| Formula | Symmetry | System | Functional | Remark | Result |
|---|---|---|---|---|---|
| V$_2$MoFe | Fm$\bar{3}$m | (110) slab, 6.2 Å thick layer | HSE | - | average DOS within approximately ±0.2 eV of the Fermi level 0.616 states/eV per atom |
| SmZn$_2$Al$_2$ | I4/mmm | - | HSE | not the ground state | average DOS within approximately ±0.2 eV of the Fermi level 0.417 states/eV per atom; spin polarisation near the Fermi level 28.97 %; largest single-site spin moment (m$_{max}$) 5.792 μB |
| Ru$_2$CuAl$_3$ | - | (010) film, parent-cubic {110} orientation, with a thickness of about 12 Å | GGA-PBEsol | - | average DOS within approximately ±0.2 eV of the Fermi level 0.357 states/eV per atom |
| HfTaMn2 | P4/mmm | (110) surface, 4.3 Å film | GGA-PBEsol | - | average DOS within approximately ±0.2 eV of the Fermi level 1.316 states/eV per atom; spin polarisation near the Fermi level -41.63 %; largest single-site spin moment (m$_{max}$) 1.649 μB |
| HgTlF$_6$ | P$\bar{1}$ | - | SOGGA | doubtful: the average over energy may be far from the value at the Fermi level itself, and can even change the other way | average DOS within approximately ±0.2 eV of the Fermi level 0.618 states/eV per atom |
| Li$_2$IrSi$_3$ | P6$_3$/mmc | (10$\bar{1}$0) slab, 4.3 Å thick layer | r²SCAN | doubtful | average DOS within approximately ±0.2 eV of the Fermi level 0.360 states/eV per atom |
| MoPt$_3$Cu$_2$ | P4/mmm | (101) slab, 10.7 Å thick layer | GGA-PBEsol | - | average DOS within approximately ±0.2 eV of the Fermi level 0.726 states/eV per atom |
| Mg$_4$ZnIn$_5$ | P4/mmm | - | HSE | doubtful | average DOS within approximately ±0.2 eV of the Fermi level 0.316 states/eV per atom |
| ZrPtSi | P63mc | (10-10) surface, 10.9 Å film | HSE | doubtful: the cells may differ in a second way, such as a distortion that only some of them made, so their differences needn't come from the stated change | average DOS within approximately ±0.2 eV of the Fermi level 0.536 states/eV per atom |
| SrFeCoSi$_2$ | I$\bar{4}$m2 | (100) slab, 5.9 Å thick layer | PBEsol+SOC | - | average DOS within approximately ±0.2 eV of the Fermi level 0.771 states/eV per atom; largest single-site spin moment (m$_{max}$) 1.708 μB; largest orbital moment magnitude on any atom 0.052 μB |
| Co$_4$NiCu | P3m1 | (11$\bar{2}$0) slab, 6.1 Å thick layer | SOGGA | - | average DOS within approximately ±0.2 eV of the Fermi level 1.127 states/eV per atom; spin polarisation near the Fermi level -77.00 %; largest single-site spin moment (m$_{max}$) 1.894 μB |
| CaRh$_2$Si$_2$ | I4/mmm | (100) slab, 8.1 Å thick layer | HSE | - | average DOS within approximately ±0.2 eV of the Fermi level 0.306 states/eV per atom |